IrMoTaTi (space group No. 216), (110) slab, 6.6 Å thin film by DFT-PBEsol => work function Φ 4.68 eV